crystal, system, functional, remark, result
planar-constrained hexagonal h-AlN with 16.7% of the cations replaced by In, "pinned to the wurtzite polymorph's (0001) surface mesh, biaxial in-plane strain of +2%, cation disorder from a single Al₄₀In₈N₄₈ SQS", r2SCAN, not checked against measurements, energy relative to the wurtzite film 372.6 meV per formula unit
Si(100)-(2×1) with one F on each dimer atom and adsorbed ZrCl₄, "coverage 0.85 per nm², reacted: split into ZrFCl3 (with F from the surface, on F) and Cl (on Si), 1 Zr-Cl bond opened", RPBE-D3//r2SCAN+rVV10, not checked against measurements; other products may be lower, reactive adsorption energy E_ads vs. gas-phase adsorbate (more negative = stronger binding) -0.58 eV